First-principles data

HSE06 gives Mg on Al's site next to N on O's site in rhombohedral LaAlO3 (R-3c) a magnetic moment (q = +4) of 0 μB, a magnetic moment (q = +3) of 1 μB, a magnetic moment (q = +2) of 0 μB, a magnetic moment (q = -1) of 1 μB and a magnetic moment (q = -2) of 0 μB.